crystal & symmetry & system & functional & remark & result \\
\hline
ordered AlAs$_{0.5}$P$_{0.5}$ & #115 & neutral As-site vacancy, 32-atom cell & LAK & doubtful & calculated largest energy gap near the Fermi level 0.404 eV \\
TaNbCP & P-6m2 & - & DFT (PBE) & - & lowest optical phonon frequency at Γ (imaginary shown as negative) 114.2 cm⁻¹ \\
RuCoAl$_4$(11-20) slab & #166 & 6.1 Å film & DFT (PBEsol) & - & nearest-neighbor distance averaged over all atoms 2.413 Å; z$_{max}$ − z$_{min}$ of the slab's atomic positions 4.260 Å; minimum interatomic distance 2.366 Å \\
TiSiC$_2$ & #156 & Nb substituting for Ti (site 2 of 3), 1 in 9 & DFT (PBE) & - & lattice parameter along the a axis 3.206 Å; c lattice constant 16.05 Å; mean distance between the dopant and its 4 nearest neighbours 2.055 Å; relative change in volume per atom 0.560 % \\